crystal, theory, remark, hopping barrier along the easiest diffusion direction [eV]
a single F adatom on Cu(100), RPBE, the same calculation in r2SCAN+rVV10 missed its lab check on barriers, 0.092